Computed values

LAK on r2SCAN geometries gives an O atom (bonded to 2 In and 1 Ga at 1.82 to 2.12 Å) in amorphous InGaZnO<sub>4</sub> (a-InGaZnO<sub>4</sub>) (quenched, defect-free, sample ID 1) (remark: such values missed their lab check; a learned potential made the glass) a C_Q(¹⁷O) of 3.64 MHz.

a collision-limit estimate on r2SCAN-D4//PBE0-D3(BJ) predicts that the gas-phase reaction MoO2(tBu-amd)2 → MoO(tBu-amd)2 + O (tBu-amd: N,N'-di-tert-butylacetamidinato) (remark: not checked against measurements; the functionals disagree widely) has an upper bound on log10(k∞/s⁻¹) at 200 °C of -44.3, an upper bound on log10(k∞/s⁻¹) at 300 °C of -33.6 and an upper bound on log10(k∞/s⁻¹) at 400 °C of -26.0.

ωB97M-V//ωB97X-D3(BJ) predicts that dissociative electron attachment to gas-phase CFI<sub>2</sub> yielding F⁻ and CI<sub>2</sub> (remark: not checked against measurements) has a minimum energy thermochemically required for the reaction at 0 K of 1.04 eV.

ωB97M(2)//PBE0-D3(BJ) predicts that the gas-phase reaction Co(MeCp)2 + H2 → Co(MeCp)H + MeCpH (remark: not checked against measurements; the saddle lies below the separated products; a ground state's spin is unsure; the products need a change of spin; oxidative addition wasn't searched) has a one-step barrier height in enthalpy at 298 K with respect to the free reactants of 170.4 kJ/mol.

PBEsol on r2SCAN geometries gives Al migration by the vacancy mechanism in TiN (Fm-3m) (on Ti's site, paired with a vacancy of Ti) (remark: not checked against measurements) a binding energy of the solute–vacancy pair (positive values mean binding) of 0.10 eV.

DD-r2SCAN gives a Hg<sub>Hf</sub> center in baddeleyite-type hafnium oxide (M<sub>tot</sub> = 0 μ_B at q = 0, M<sub>tot</sub> = 1 μ_B at q = -1) (remark: a lower electronic state was found; such values missed their lab check) a reorganisation energy λ for q = 0, starting at the q = -1 equilibrium geometry of 1.64 eV and a reorganisation energy λ for q = -1, starting at the q = 0 equilibrium geometry of 4.37 eV.

r2SCAN ΔSCF gives an In atom (with a share of the trapped electrons; neighbours O at 2.14, 2.15, 2.21 and 2.41 Å; nearest metal Ga at 2.67 Å; 1.85 Å from the defect) at an O vacancy holding one H (charge -1; as H on metal; the missing O was bonded to 2 In and 1 Ga; nearest metals Ga at 1.6 Å, In at 1.9 Å, In at 2.3 Å, In at 3.2 Å and Zn at 3.3 Å) in amorphous phase of In-Ga-Zn-O with 1:2:1 cation stoichiometry (remark: not checked against measurements; a learned potential made the glass; metals trap two of the electrons, and in HSE06 such forms are almost never as stable as charge +1; without the cell's charged background, about 0.2 eV higher per unit of positive charge) an In 3d core-level binding energy shift relative to the In average in the defect-free film of -0.26 eV.

BEEF-vdW on rescaled rev-vdW-DF2 geometries predicts that one I atom filling a monovacancy 0.7 Å beneath the Ru(10-10) surface (optimized geometry has I off its nominal site) (remark: the same calculation in rev-vdW-DF2 missed its lab check on pure metals) has an E<sub>sub</sub> (I from HI(g) − ½H<sub>2</sub>(g), Ru to Ru(s)) of -1.27 eV and a segregation energy relative to the equivalent site 4.6 Å below the surface (negative if this site is favored) of -5.00 eV.